DFT results

Sc3AlGeO8 (Cm) / r²SCAN / average distance from the Sc site to the atoms in its nearest-neighbour shell: 2.051 Å
Cu$_{2}$O$_{3}$SSc$_{2}$ (Cm) / r²SCAN / average distance from the Sc site to the atoms in its nearest-neighbour shell: 2.122 Å